r²SCAN run on Ruddlesden–Popper Ba3Sn2O7 finished: bulk modulus = 125 GPa
r²SCAN run on beta-GaO(OH) finished: bulk modulus = 153 GPa
r²SCAN run on Zr6Cu16Al7 (Fm-3m, no. 225) finished: bulk modulus = 143 GPa
r²SCAN run on ZrFe6Ga6 (Immm) finished: bulk modulus = 135 GPa
r²SCAN run on LaRh2As2 (P4/nmm) finished: bulk modulus = 142 GPa
r²SCAN run on Ti5CN4 (R-3m, no. 166) finished: bulk modulus = 289 GPa
r2SCAN+rVV10 run on Cu2SnTe3 (Imm2, no. 44) finished: bulk modulus = 54 GPa
r²SCAN run on HfTi4N4 (C2/m) finished: bulk modulus = 233 GPa
r²SCAN run on BeGeAs2 (I-42d, no. 122) finished: bulk modulus = 77 GPa
r²SCAN run on CdBeS2 (Pna21) finished: bulk modulus = 76 GPa
GGA-PBEsol run on Y5Al2Bi2 (Cmce, no. 64) finished: bulk modulus = 62 GPa
r²SCAN run on Ta2B (I4/mcm, no. 140) finished: bulk modulus = 261 GPa